Calculated properties

Formula & Space group & Theory & Magnetic moment [μB/atom] \\
\hline
Ti₂VIr & Fm3̄m, cubic & DFT (r2SCAN) & 0.47 \\
YSc2Al2 & P4/mbm & DFT (r2SCAN) & 0.00 \\